Calculated properties

PBEsol on HSE06 geometries predicts that a nickel substitutional on lanthanum in hexagonal lanthanum sesquioxide (space group P-3m1, #164) (+1 charge state, spin-2, near-Cs symmetry) (remark: a lower, rearranged state exists) has a net spin on all the La atoms of 0.04 electrons, a net spin on all the Ni atoms of 1.87 electrons and a net spin on all the O atoms of 2.08 electrons.
r2SCAN on HSE06 geometries gives a lanthanum substitutional on zirconium adjacent to a lanthanum substitutional on zirconium in baddeleyite (zirconium(IV) oxide) (q = -1, S = 1/2, approximately C1 symmetry) (remark: this charge is never the stable one) a net spin on all the La atoms of 0.01 electrons, a net spin on all the O atoms of 1.03 electrons and a net spin on all the Zr atoms of -0.04 electrons.